Calculated properties

GeO₄Sn in C2/m, No. 12, (001) slab, 7.4 Å film
functional: HSE12
ionisation energy: 9.85 eV

Co₄NiPd in Amm2, No. 38, (010) slab, 6.4 Å film
functional: HSE06
calculated E_g: 0.00 eV

MgPtPd4 in Cmmm, (100) surface, 5.9 Å film
functional: r2SCAN
average distance from each atom to its closest neighbor: 2.717 Å
film thickness measured between the outermost atomic centers: 3.906 Å
shortest interatomic distance d_min: 2.692 Å

Ga₂O₉Sr₃Ta in P3̄m1, No. 164
functional: SCAN+rVV10
mean density of states in a window of roughly ±0.4 eV centred on E_F: 0.438 states/eV per atom

GaInN₂Sc₄ in P6̄m2, No. 187
functional: SevenNet-l3i5 (machine-learned potential)
formation energy from the elements: -1.27 eV/atom

Ir₅Rh₄ in I4/mmm, No. 139, (001) slab, 3.8 Å film
functional: HSE06
calculated E_g: 0.00 eV

LaSeSn in P4/nmm, No. 129, (100) slab, 8.4 Å film
functional: HSE12
remark: doubtful
calculated direct band gap: 0.513 eV

Cu₃Se₃Y in R3̄, No. 148, Mg dopant on a Cu site (Mg_Cu), 1 in 12
functional: HSE06
calculated ε(lowest unoccupied) − ε(highest occupied): 0.000 eV